1. monoclinic C40ClSc30 [C2], without spin polarization: r2SCAN volume per atom 12.4 Å³/atom
2. cubic HgNSc3 [Pm-3m]: r2SCAN elastic shear modulus 95 GPa, modulus of elasticity in tension 225 GPa
3. Li3Cu13 [Amm2]: r2SCAN elastic shear modulus 44 GPa, modulus of elasticity in tension 117 GPa
4. SrHfO3 [Pnma], interstitial C: r2SCAN binding energy for single-C insertion -5.81 eV, lattice volume expansion due to a single carbon interstitial 11.9 Å3, change in total magnetic moment of the cell on adding one C atom 2 Bohr magnetons